Simulation summary

r2SCAN+rVV10 run on periodic (110) heterostructure of alternating B1-phase MgO and CaO layers, fully relaxed P4/mmm cell, repeat of 1 + 1 cation layers (remark: not checked against measurements) finished: average bond length at the Mg sites = 2.269 angstrom, shortest nearest-neighbour bond length at Mg sites = 2.267 angstrom, effective coordination number (ECoN) of Mg = 6, max. Mg displacement from ideal site = 0.00 angstrom, average bond length at the Ca sites = 2.269 angstrom, shortest nearest-neighbour bond length at Ca sites = 2.267 angstrom
transition-state theory on ωB97M-V//r2SCAN+rVV10 run on a-Si₃N₄ surface bearing 4.3 NH₂ groups and 4.3 NH groups per nm², Mo(CO)6 adsorbed, 10 Pa gas pressure, 1.16 nm² cell (remark: not checked against measurements; one patch of a glass that a learned potential made; the slab has a lower form) finished: log10 θ_eq of the intact molecule at 250 °C, neglecting reactions = -7.9
r2SCAN-D4//PBE0-D3(BJ) run on gas-phase reaction RhCp(CO)(PEt3) → RhCp(PEt3) + CO (remark: not checked against measurements; a ground state's spin is unsure) finished: bond dissociation enthalpy at 298 K = 278.2 kJ/mol
RPA@PBEsol//r2SCAN+rVV10 run on EtOH adsorbed on fluorinated α-Al2O3(0001), with 15.3 bridging F per nm², associative (non-dissociative) adsorption at 0.73 nm⁻² (remark: not checked against measurements) finished: adsorption energy, defined as E(adsorbate/surface) − E(surface) − E(free adsorbate) = -0.18 eV
HSE06 on r2SCAN geometries run on amorphous In-Ga-Zn-O (In:Ga:Zn = 1:3:2), O atom (bonded to 2 Ga and 1 Zn; to 1 In, 2 Ga and 1 Zn without the defect; 2.36 Å from the defect) at an O vacancy holding two H (charge 0; as two H on metals; the missing O was bonded to 2 In, 1 Ga and 1 Zn; nearest metals In at 1.6 Å, Ga at 1.8 Å, Zn at 2.7 Å, In at 3.3 Å and Ga at 3.8 Å) (remark: such values missed their lab check; a learned potential made the glass; the structure isn't a minimum in HSE06; includes a lasting rearrangement of the glass) finished: ¹⁷O quadrupolar coupling constant C_Q = 4.51 MHz
transition-state theory on r2SCAN+rVV10 run on bare Cu(111) slab, reaction [C5H7O2]* + Hf(NEtMe)4 → NEtMe* + [C5H7O2]Hf(NEtMe)3* (Hf(NEtMe)4 = tetrakis(ethylmethylamido)hafnium) at a full inhibitor layer of acetylacetone (enol) (bound by Hacac → C5H7O2* + ½ H2; 2.7 per nm²), less one molecule per cell,, 10 Pa gas pressure, 1.48 nm² cell (remark: not checked against measurements; from a constrained structure, not a true saddle; with estimated vibrations) finished: Arrhenius activation energy for reaction from the adsorbed state (250 °C) = 0.02 eV, log10 of the prefactor of the reaction from the adsorbed state in s⁻¹ at 250 °C = 12.4, log10[k(250 °C)/s⁻¹] for the adsorbed precursor state reacting = 12.2, log10 of the forward turnover frequency in s⁻¹ at 250 °C, neglecting the reverse reaction = 4.1
PBEsol on r2SCAN+rVV10 geometries run on freestanding HfO₂ membrane with (001) faces and 4 cation layers, derived from the polar oIII polymorph (Pca2_1), P along c, 1 F⁻ adsorbed on the P+ surface and 1 F substituting for O on the P− surface per 26 Å² (remark: not checked against measurements; rough, as the bare film leaves this phase) finished: energy change ΔE on adding charges to the faces of the bare film by uptake of HF and loss of H₂O (per pair, negative when favoured) = -1.738 eV
PBEsol on HSE06 geometries run on elemental silicon-I, In_Si-Oᵢ pair, charge 0, spin 1/2, about Cs symmetry, nucleus: Si with 1 O at 1.64 Å and 3 Si at 2.33 to 2.35 Å, 3.18 Å from the atom with the most spin (remark: the isotropic part lacks core polarization) finished: ²⁹Si a_iso = -16.2 MHz, ²⁹Si dipolar hyperfine coupling T (A∥ = a_iso + 2T) = -1.85 MHz
optB88-vdW//r2SCAN+rVV10 run on bare C54-TiSi2(001), reaction Ru(tmm)(CO)3 → Ru(tmm)(CO)2* + CO* (Ru(tmm)(CO)3 = tricarbonyl(trimethylenemethane)ruthenium) at a full inhibitor layer of acetic acid (bound by AcOH → C2H3O2* + H*; 3.2 per nm²), less one molecule per cell,, 1.57 nm² cell (remark: not checked against measurements; a spectator ligand has slipped on or left its metal; from a constrained structure, not a true saddle; the slab has a lower form) finished: E_TS relative to the separated reactants = -0.07 eV, shift of the transition-state energy by the inhibitor, inhibited less uninhibited surface, each at its best site = 2.12 eV
rev-vdW-DF2 run on SiH₂OCH₃ on the Si-terminated (101̄2) surface of NbSi₂ (remark: the surface itself rearranges) finished: net charge of the adsorbed species by Bader analysis = -0.74 e, adsorption-induced work function change at a coverage of one adsorbate per 1.53 nm² = -0.52 eV, highest harmonic vibrational frequency of the adsorbate = 3052 cm^-1
r²SCAN run on interstitial F at the metastable form of the coincidence interface of IrAl(110) with O-terminated α-quartz SiO2(0001), one solute atom per 1.27 nm², matched at 10:6 surface cells, rotated by 0°, SiO2 strained by 1.4% and -0.6% (remark: not checked against measurements; an idealized interface, with no sites tried inside the SiO2; the partner has distorted; the clean interface may be only metastable; the host has moments that may be an artifact; the conductor would break within itself first; the fracture surfaces are metastable; the bare oxygen-rich face may have a lower form) finished: free-surface segregation energy from an interstitial site in bulk IrAl (negative if bound), solute on the IrAl fracture surface = -7.47 eV
harmonic transition-state theory on optB88-vdW//rev-vdW-DF2 run on step in which adsorbed Al(C₂H₅)₃Cl and adsorbed RhCl₂ react to give adsorbed Al(C₂H₅)₂Cl and adsorbed Rh(C₂H₅)Cl₂ on Al/Rh-terminated RhAl(110) (remark: the same calculation in rev-vdW-DF2 missed its lab check on barriers; the saddle is only one stage's, and another may be higher; DFT didn't follow the whole path) finished: log10 of the forward rate constant in site⁻¹ s⁻¹ at 200 °C and unit coverages = 5.7, log10 of the forward rate constant in site⁻¹ s⁻¹ at 300 °C and unit coverages = 7.1, log10 of the forward rate constant in site⁻¹ s⁻¹ at 400 °C and unit coverages = 8.0, log10(k_rev/s⁻¹) at 300 °C, per site at unit coverages = 2.5
ωB97M-V//ωB97X-D3(BJ) run on the gas-phase dissociation IrO2H2⁺ → Ir(O)H2 + O⁺ (remark: not checked against measurements; unsure, as CCSD(T) disagrees) finished: E_diss at 0 K = 8.94 eV
r2SCAN + Kubo-Greenwood on PBEsol geometries run on niobium trialuminide (Al₃Nb) (I4/mmm, tetragonal), vacancies created by randomly removing Al atoms, D0₂₂-type, defect concentration 4% on the aluminum sublattice, 3.1 per 100 sites overall, no phonons, direction-averaged (remark: not checked against measurements; unreliable and perhaps mostly an artifact, as the method gives even the perfect crystal a sizable resistivity; the host has few or slow carriers, so it may be off severalfold) finished: residual electrical resistivity = 162 micro-ohm cm, residual resistivity per unit defect concentration = 52 μΩ cm per % of sites
r²SCAN run on amorphous In-Ga-Zn-O (In:Ga:Zn = 2:2:1), O atom (of a hydroxyl; neighbours Zn at 1.99 Å (which has 4 O), In at 2.26 Å (6 O), In at 2.47 Å (4 O); H at 0.969 Å; 0.97 Å from the defect) at interstitial H (charge -1; as a hydroxyl; nearest metals Zn at 2.2 Å, In at 2.5 Å, In at 2.6 Å, Ga at 2.7 Å and Zn at 2.7 Å) (remark: not checked against measurements; a learned potential made the glass; metals trap two of the electrons, and in HSE06 such forms are almost never as stable as charge +1; includes a lasting rearrangement of the glass; without the cell's charged background, about 0.2 eV higher per unit of positive charge; with the core hole its sign may differ) finished: O 1s BE shift (initial state only) vs. mean O BE of the defect-free film = 1.25 eV, initial-state O 1s core-level binding energy shift relative to the same atom in the defect-free structure = 1.69 eV
r2SCAN+rVV10 run on hydrogenated amorphous silicon carbonitride (SiCN:H) with 39% H (modelled as Si36N22C28H54), one triplet O2 molecule, at one cell's bottleneck, in a ring of 13 Si, 10 C and 3 N atoms, centred 1.84 Å from the nearest atom of the undisturbed glass, closest contact O to H 2.18 Å, at the transition state (remark: the glass is a bond-switching model; the search can miss sites where the gas takes an electron or reacts) finished: highest harmonic frequency of the guest (host atoms fixed) = 1620 cm^-1, rigid-host harmonic frequency ω of guest mode 2 (in descending order of frequency) = 200 cm^-1, 3rd highest harmonic frequency of the guest (host atoms fixed) = 190 cm^-1, ω_harm of the guest (4th highest mode, fixed host) = 140 cm^-1, ω_harm of the guest (5th highest mode, fixed host) = 120 cm^-1
PBE0-D3(BJ)//ωB97X-D3(BJ) run on the gas-phase ion-pair formation e⁻ + tBu-amd → (CH3)3CNCNC(CH3)3⁺ + CH3⁻ + e⁻, parent molecule: the neutral radical of the N,N'-di-tert-butylacetamidinato ligand (remark: not checked against measurements) finished: thermochemical reaction threshold ΔE(0 K) = 8.80 eV
ωB97M-V//ωB97X-D3(BJ) run on gaseous Ni(OH)(Me-amd), name: (N,N'-dimethylacetamidinato)(hydroxo)nickel finished: negative-ion energy change on relaxing from the neutral's geometry = -0.34 eV
r2SCAN-D4/SMD//B3LYP-D4 run on HF + SiCl(SiH₃)₃ reaction yielding HCl + SiF(SiH₃)₃ in water, in pure water, 1 M undissociated molecules, continuum solvation only (remark: checked against only a few measurements; the continuum hydrates HF too weakly) finished: G(products) − G(reactants) at 25 °C = -11.5 kJ/mol
ωB97X-D3(BJ) run on gaseous TeOBr⁻, singlet, anion of: bromooxotellurium (remark: a ground state's spin is unsure) finished: zero point energy (ZPE) = 0.071 eV
HSE06 run on wurtzite gallium mononitride (P6₃mc, hexagonal), Sb_N defect, total magnetic moment 2 μB for q = +2 and 1 μB for q = +1 (remark: the spin is unsure; such values missed their lab check) finished: E(q = +2, R_eq of q = +1) − E(q = +2, R_eq of q = +2) = 0.46 eV, Huang–Rhys S of the final charge state +2 after a vertical transition at the geometry of charge state +1 = 13, accepting-mode phonon energy ħΩ for charge state +2, along the +2/+1 configuration coordinate = 28 meV, E(q = +1, R_eq of q = +2) − E(q = +1, R_eq of q = +1) = 0.52 eV, Huang–Rhys S of the final charge state +1 after a vertical transition at the geometry of charge state +2 = 14, accepting-mode phonon energy ħΩ for charge state +1, along the +2/+1 configuration coordinate = 31 meV
r²SCAN run on amorphous In-Ga-Zn-O (In:Ga:Zn = 4:2:3), In atom (bonded to 5 O; to 4 O without the defect; 2.53 Å from the defect) at interstitial H (charge +1; as a hydroxyl; nearest metals Zn at 2.4 Å, In at 2.5 Å, Zn at 2.6 Å, In at 2.7 Å and Ga at 3.0 Å) (remark: not checked against measurements; a learned potential made the glass; without the cell's charged background, about 0.2 eV higher per unit of positive charge; with the core hole its sign may differ) finished: In 1s BE shift (initial state only) vs. mean In BE of the defect-free film = 0.49 eV, initial-state In 1s core-level binding energy shift relative to the same atom in the defect-free structure = 0.40 eV
ωB97M-V//ωB97X-D3(BJ) run on gaseous MoH2Cl, name: chlorodihydridomolybdenum finished: energy change on relaxation and rearrangement of the cation after vertical ionization = -1.01 eV, negative-ion energy change on relaxing from the neutral's geometry = -0.71 eV
RPBE on r2SCAN geometries run on yttrium (Y) (P6₃/mmc, hexagonal), shear displacement of 1/3[21̄1̄0] across the (0001) slip plane (remark: not checked against measurements) finished: unstable stacking fault energy γ_usf with relaxation only normal to the slip plane = 361 mJ/m²
PBEsol on r2SCAN geometries run on substitutional germanium on an titanium site in a-TiN, mean of the per-site values (remark: not checked against measurements; a learned potential made the glass; some hops don't start from their lowest state; sites were chosen for an easy hop of the host's atom) finished: E_m (hop into adjacent Ti vacancy) = 0.84 eV
r2SCAN+rVV10 run on Ta,N-codoped monoclinic HfO₂ (P21/c) with Ta on 3.12% of cation sites and N on 1.56% of anion sites, zero pressure, one Hf₃₁TaO₆₃N SQS finished: Ta effective coordination number = 6.5, d_mean(Ta), bond length = 2.058 angstrom, Hf effective coordination number = 6.7, d_mean(Hf), bond length = 2.126 angstrom, O effective coordination number = 3.4, d_mean(O), bond length = 2.125 angstrom
B2GP-PLYP-D3(BJ)//ωB97X-D3(BJ) run on gas-phase dissociative electron attachment e⁻ + WO2Me → W(O)Me + O⁻ (remark: not checked against measurements) finished: thermochemical reaction threshold ΔE(0 K) = 6.28 eV
r2SCAN+rVV10 on rev-vdW-DF2 geometries run on low-cristobalite SiO₂(101) with single (non-geminal) silanols at an areal density of 4.9 nm⁻², ordered monolayer of the silanetriol C4H12O3Si (O-H* + R-Si(OH)3 → O-Si(OH)2R* + H2O, R = butyl), molecular coverage 2.45 nm⁻², 1 per periodic cell (remark: this kind of calculation missed its lab check; such changes were mostly too negative; the silanes aren't cross-linked) finished: Φ_coated − Φ_uncoated (step in E_vac at zero band bending) = -0.01 eV
r2SCAN+rVV10 run on OH-terminated amorphous TiO₂ (4.1 OH nm⁻²), reaction O-H* + Ru(EtCp)2 → O-Ru(EtCp)* + EtCpH (Ru(EtCp)2 = bis(ethylcyclopentadienyl)ruthenium) at a full inhibitor layer of butanethiol (bound by BuSH + OH* → C4H9S* + H2O; 2.7 per nm²), in-plane cell area 1.46 nm² (remark: not checked against measurements; one patch of a glass that a learned potential made) finished: ΔE, separated reactants → adsorbed products = 0.72 eV
HSE06 run on single S vacancy in a freestanding GaS monolayer (remark: such values missed their lab check) finished: transition level ε(2+/+) measured from the VBM = 0.00 eV, transition level ε(2+/+) measured down from the CBM = 3.24 eV, ε(+2/+1) − E_vac = -6.78 eV, transition level ε(+/0) measured from the VBM = 0.48 eV, transition level ε(+/0) measured down from the CBM = 2.76 eV, ε(+1/0) − E_vac = -6.29 eV
LAK on r2SCAN geometries run on amorphous In-Ga-Zn-O (In:Ga:Zn = 3:1:2), O atom (bonded to 3 In and 1 Zn at 2.01 to 2.23 Å), undefected host, quenched structure no. 4 (remark: such values missed their lab check; a learned potential made the glass) finished: ¹⁷O quadrupolar coupling constant C_Q = -1.69 MHz
RPBE//rev-vdW-DF2 run on CH₂C(CH)O + O → CHC(CH)O + OH reaction with all species adsorbed on Ru(101̄5) (remark: not checked against measurements) finished: energy of reaction with all species adsorbed separately = 0.52 eV